Simulation summary

[rev-vdW-DF2] β-Si3N4(0001) with surface densities of 6.0 nm⁻² for NH2 and 6.0 nm⁻² for NH, band of the antisymmetric Si-N stretch of NH bonded to two Si (one mode per cell) at the reacting site before the step N-H* + MoCl5 → N-MoCl4* + HCl, cell area 1.5 nm² (remark: not checked against measurements; less sure, as it couples to atoms that were held): IR intensity per cell with the field normal to the surface = 2.7 km/mol
[rev-vdW-DF2] CH2CHCCH adsorbed on the Ru(10-11) surface (remark: this method missed its lab check on binding energies): Gibbs adsorption energy within the harmonic approximation at 200 °C and 10 Pa = -2.85 eV, Gibbs adsorption energy within the harmonic approximation at 300 °C and 10 Pa = -2.55 eV, Gibbs adsorption energy within the harmonic approximation at 400 °C and 10 Pa = -2.25 eV
[r2SCAN-D4/SMD//B3LYP-D4] the aqueous cleavage of the Si-N bond of Si(NH2)3-NH2 (a cluster model of silicon nitride) by HF with H3PO4, 3 further explicit waters, etchant at 1 mol/L, its parts already together, associative path (remark: this method missed its lab check; in ωB97M-V/SMD it lies below a neighboring minimum, so is no barrier from that side): G_rel of the 2nd TS (H transfer, 25 °C, reference: reactants at infinite separation) = -103.0 kJ/mol
[r2SCAN+rVV10] bare W(110), bis(ethylbenzene)molybdenum adsorbed on a full inhibitor layer of bis(dimethylamino)dimethylsilane (bound by SiMe2(NMe2)2 → SiC4H12N* + C2H6N*; 1.3 per nm²), 1.48 nm² cell (remark: not checked against measurements; a structure isn't fully relaxed): molecular adsorption energy, E(surface + molecule) − E(surface) − E(molecule) = -0.82 eV